crystal  space group  case  theory  result
C40 CrSi2  P6222  S substituting for Si, 1 in 18  r2SCAN meta-GGA  lattice parameter a 4.381 Å; c 6.339 Å; average of the 10 shortest interatomic distances from the doping site 2.524 Å; change in average atomic volume 0.986 %
tetragonal Y2CrAgC (yttrium chromium silver carbide)  P4/mmm  point defect Zr(Y), on 1 of 12 sublattice sites  r2SCAN meta-GGA  lattice parameter a 4.987 Å; c 3.890 Å; average of the 2 shortest interatomic distances from the doping site 2.387 Å; change in average atomic volume -1.401 %